Task: estimate the rev-vdW-DF2 result for the band of the bend of SiH bonded to three Si (4 modes per cell) at the reacting site after the step Cl* + H* → HCl(g) (with one atom from each of two neighbouring top atoms that aren't dimerised (SiH-Cl and SiH-H); each site atom also has an outer H) on Si(001)-2×1 with adsorbed H on all spectator sites (2.4 nm² surface cell) (remark: not checked against measurements; the product may have lower forms).
Answer: absolute IR intensity A per cell (E-field perpendicular to the surface) 0.5 km/mol